Compound & Space group & System & Theory & Remark & Result \\
\hline
La3Au2Ag3 & P-62m & (10-10) surface, 12.9 Å film & r²SCAN+SOC & - & work function 2.95 eV \\
Ti$_6$Al$_2$P & #189 & neutral P antisite on the Al site, supercell size: 54 atoms, reference: pure elements & SevenNet-l3i5 (machine-learned potential) & - & defect formation energy -2.60 eV \\
Pb$_4$CdS$_5$(001) surface & #87 & d$_{slab}$ = 8.8 Å & HISS & doubtful: it includes the strain energy of another functional's geometry & surface energy 0.23 J/m2 \\
Y$_4$Ru$_3$Ni(100) surface & #139 & d$_{slab}$ = 11.9 Å & DFT (r2SCAN) & - & mean distance to the nearest neighbour 2.837 Å; distance between the film's outermost nuclei 9.706 Å; shortest distance between two atoms 2.720 Å \\
inverse spinel nickel(II) aluminate & #74 & neutral O-site vacancy (next to 2 Al and 2 Ni), 28 atoms/cell & SCAN+rVV10 & - & net spin moment of the cell 8 μB; largest spin moment on one atom 1.655 μB \\
MnFe$_2$Ge & - & thin (110)-oriented layer, thickness of about 8 Å, with substitution of the outermost Fe by Co & DFT (PBEsol) & - & mean distance to the nearest neighbour 2.375 Å; height between the outermost atoms 6.401 Å; distance from a replaced site to the nearest atom of the rest of the film 2.334 Å \\
In$_7$PAsSb$_5$ & #1 & Bi-for-Sb substitution (site 4 of 5), 1 out of 10 & hybrid DFT (HSE06) & - & calculated gap between filled and empty levels 0.000 eV \\
Cu$_2$NiO$_3$(100) surface & #59 & d$_{slab}$ = 5.9 Å & DFT (r2SCAN) & not the ground state & work function 4.84 eV \\
MgAlGaTe$_4$ & #5 & - & TASK & - & calculated band gap 2.36 eV \\
YRhZn & - & thin (10$\bar{1}$0)-oriented layer, ~12 Å thick, indexed on the ordered crystal's axes, outermost Rh replaced by Pd & optB88-vdW & - & work function 3.39 eV \\
ScSbSe & - & thin (110)-oriented layer, ~11 Å thick, indexed on the ordered crystal's axes, outermost Sc replaced by Al & DFT-LDA & - & density of states within about 0.2 eV of the Fermi level 0.501 states/eV per atom \\
CrFe$_2$Pd$_8$ & #12 & - & DFT (PBEsol) & not the ground state & longitudinal speed of sound in a polycrystal 5.044 km/s; transverse speed of sound in a polycrystal 2.521 km/s; elastic Debye temperature 349.1 K \\
FrAlGe & #129 & - & DFT (r2SCAN) & - & lattice constant a 4.344 Å; lattice constant c 10.12 Å \\
AlAsSiS & P3m1 & sheet, 1 layer & MS-PBEl & - & hole mass (harmonic mean over directions) 0.189 m_e \\
Ag$_5$Al$_4$ & #139 & - & hybrid DFT (HSE06) & - & calculated band gap 0.00 eV \\
Hf$_2$Nb$_3$C$_2$N$_3$(100) surface & #12 & d$_{slab}$ = 4.6 Å & DFT (r2SCAN) & - & mean distance to the nearest neighbour 2.046 Å; distance between the film's outermost nuclei 3.481 Å; shortest distance between two atoms 1.972 Å \\
Cd$_2$ZnWO$_6$ & #14 & Sb-for-Zn substitution, 1 out of 4 & DFT (r2SCAN) & - & substitution energy 3.11 eV \\
Zr5In3 & P63/mcm & - & TPSS & - & density of states within about 0.4 eV of the Fermi level 1.064 states/eV per atom \\
CaZn & #194 & Mg-for-Ca substitution, with 25% magnesium & DFT (r2SCAN) & - & density of states within about 0.4 eV of the Fermi level 0.580 states/eV per atom \\
HgZnSeTe & Pmn21 & (010) surface, 8.7 Å film & optPBE-vdW & doubtful: it includes the strain energy of another functional's geometry & surface energy 0.21 J/m2 \\
Ca$_2$Pd$_3$AgSb$_4$ & #21 & Li-for-Pd substitution (5-fold site), 1 out of 9 & DFT (r2SCAN) & - & lattice constant a 6.396 Å; lattice constant b 6.388 Å; lattice constant c 11.33 Å; mean distance from the doped site to its 5 nearest neighbours 2.708 Å; change in volume per atom 0.260 % \\
Cd$_2$Zn$_3$Se$_5$(100) surface & #119 & d$_{slab}$ = 4.1 Å & hybrid DFT (HSE06) & - & calculated band gap 2.89 eV \\
nickel(0001) surface & #166 & d$_{slab}$ = 12.0 Å & DFT (r2SCAN) & - & density of states within about 0.2 eV of the Fermi level 1.005 states/eV per atom; spin polarisation near the Fermi level -70.91 %; largest spin moment on one atom 0.836 μB \\
Cd2ZnSe3 & Imm2 & - & DFT (PBEsol) & - & volume 26.0 Å³/atom \\
Sc$_3$Bi$_2$Se & #12 & Pb-for-Bi substitution (site 2 of 3), 1 out of 12 & DFT (PBEsol) & - & density of states within about 0.4 eV of the Fermi level 0.437 states/eV per atom \\
BaAl2Sn2 & P4/nmm & (100) surface, 5.1 Å film & r²SCAN+SOC & - & work function 3.77 eV \\
Hf$_2$Zr$_2$Ni$_3$As$_8$ & #115 & - & PBEsol+DMFT & - & largest lasting moment of a d shell in the paramagnet 0.045 μB; largest instantaneous moment of a d shell 0.970 μB \\
YbGd$_2$In$_3$ & #164 & - & PBEsol+SOC & 4f moments left out & density of states within about 0.4 eV of the Fermi level 1.370 states/eV per atom; largest spin moment on one atom 6.777 μB; largest orbital moment on one atom, in size 0.111 μB \\
La6Rh2CoAu & R3 & Ir substituting for Rh (next to 1 Au and 6 La), 1 in 8 & hybrid DFT (HSE06) & - & density of states within about 0.4 eV of the Fermi level 0.684 states/eV per atom \\
ZrTi$_3$Ta$_2$Ge$_4$ & #38 & - & PET-OMat-S (machine-learned potential) & - & transverse speed of sound in a polycrystal 3.190 km/s; elastic Debye temperature 410.9 K \\
Mo2PtPd6 & C2/m & - & PET-OMat-S (machine-learned potential) & without LO-TO splitting & top optical phonon 216 cm-1 \\
SnC & R-3m & (11-20) surface, 3.5 Å film & r²SCAN+rVV10 & - & work function 3.70 eV \\